Calculated properties

Ge–N bond cleavage in GeF3-NH2 (a cluster model of an oxidized germanium nitride surface) by HF2⁻ in aqueous solution, 3 further explicit waters, etchant at 1 mol/L, associative path by ωB97M-V/SMD//B3LYP-D4 (remark: this method missed its lab check; another path, with a much lower barrier, may be taken instead) -> gas-phase electronic energy component of the Gibbs free energy of activation at 25 °C 42.1 kJ/mol, implicit solvation term in ΔG‡ (25 °C) 41.9 kJ/mol, zero-point energy contribution to the Gibbs free energy of activation at 25 °C -8.2 kJ/mol, thermal enthalpy term ΔH‡_therm of the Gibbs energy of activation at 25 °C 3.0 kJ/mol, entropic component of the activation free energy (−TΔS, 25 °C) -10.0 kJ/mol
reaction Al(CH3CH(CH2)CH3)2(Cp)* → Al(CH3CH(CH2)CH3)2* + (Cp)* on Al/Cu-terminated η2-CuAl(001) (axes b < c < a) by r2SCAN+rVV10//rev-vdW-DF2 (remark: the same calculation in rev-vdW-DF2 missed its lab check; an adsorbate's ring lies on the surface, and has nearly left its metal) -> activation energy from the adsorbed reactant 0.30 eV
O-site Cl dopant in amorphous InGaZnO (In/Ga/Zn = 1/2/1), at an O site originally bonded to Ga at 1.95 Å, Ga at 1.98 Å, Zn at 2.03 Å, In at 2.16 Å by HSE06 (relaxed in HSE06) (remark: a learned potential made the glass; not checked against measurements; one site in one model; may include the glass's own relaxation) -> Fermi level, counted upwards from the conduction band minimum, at which the ion takes two electrons and parts into a neutral O vacancy and a distant ion (charge +1) 0.43 eV
gas-phase dissociative ionization e⁻ + BMe2(OPh) → BMe(OPh) + CH3⁺ + 2 e⁻ by PBE0-D3(BJ)//ωB97X-D3(BJ) (remark: not checked against measurements) -> thermodynamic energy threshold E_thr at 0 K 14.30 eV